Calculated properties

Formula; Space group; Method; Result
Sn3Mg3S5Te; #156; MACE-MPA-0 (machine-learned potential); formation energy -0.80 eV/atom
InAl4Sb5; #160; DFT (r2SCAN); volume 30.5 Å³/atom
RbAg3Mg4Sb4; #107; HISS; density of states within about 0.4 eV of the Fermi level 0.151 states/eV per atom
PdPtNi8; P4/m; PBEsol+DMFT; theoretical band gap 0.00 eV